* sodium thallium cerium sulfide (NaTlCeS₃) [#11]: r²SCAN+rVV10 shifted to the HSE06 gap refractive index for 589 nm light polarised parallel to the b-axis 2.96, refractive index (589 nm, 27° from c) 3.04, refractive index at 589 nm in a direction 30° from the a axis 3.23
* barium zinc oxide (Ba₂ZnO₃) [#15]: r²SCAN shifted to the HSE06 gap refractive index (589 nm, 6° from c) 1.95, index of refraction at 589 nm approximately perpendicular to the bc-plane 1.97, refractive index for 589 nm light polarised parallel to the b-axis 1.97
* potassium cadmium chloride (K₃Cd₂Cl₇) [#139]: r²SCAN+rVV10 shifted to the HSE06 gap index of refraction at 589 nm for light polarized perpendicular to the c-axis 1.71, c-axis refractive index at 589 nm 1.72
* cesium strontium protactinium oxide (CsSr₂PaO₅) [#71]: r²SCAN shifted to the HSE06 gap real part of the refractive index for E ∥ a at 589 nm 1.85, refractive index for 589 nm light polarised parallel to the b-axis 1.87, c-axis refractive index at 589 nm 1.92
* HgRuBr₂F₄ [#12]: r²SCAN+rVV10 shifted to the HSE06 gap refractive index for 589 nm light polarised parallel to the b-axis 1.95, c-axis refractive index at 589 nm 2.14, refractive index n at 589 nm for polarisation normal to (100) 2.48
* Be₂Si₂AsP₃ [#5]: r²SCAN shifted to the HSE06 gap refractive index (589 nm, 39° from c) 3.16, refractive index for 589 nm light polarised parallel to the b-axis 3.17, refractive index at 589 nm in a direction 12° from the a axis 3.19
* manganese platinum hafnium oxide (MnPtHfO₆) [#102]: r²SCAN+U shifted to the HSE06 gap index of refraction at 589 nm for light polarized perpendicular to the c-axis 2.68, c-axis refractive index at 589 nm 2.82
* C16H26N2S2 [P-1]: r²SCAN+rVV10 shifted to the HSE06 gap refractive index at 589 nm in a direction 34° from the a axis 1.60, refractive index (589 nm, 43° from c) 1.81, n(589 nm) at 27° from the b axis 1.91